Computed values

MS2 gives L12 Ni3Ge (in the Ni3Si lattice) (remark: doubtful) a mean density of states in a window of roughly ±0.2 eV centred on E_F of 0.487 states/eV per atom and a degree of spin polarisation around E_F of -40.28 %.
SevenNet-0 (machine-learned potential) predicts that cubic SnPt4Mg (space group F-43m, no. 216) has a lowest zone-center optical phonon frequency (negative if imaginary) of -54.04 cm^-1.
PBE+U predicts that monoclinic GdKC2O6 (space group C2/c, no. 15) has an a of 8.559 Å, a lattice parameter b of 9.786 Å, a length of lattice vector c of 7.139 Å and a lattice parameter β (conventional cell) of 110.6 deg.
PBEsol predicts that Ba2AlTaO6 (space group Fm-3m) (remark: without LO-TO splitting) has a highest Γ-point phonon frequency of 776 cm^-1.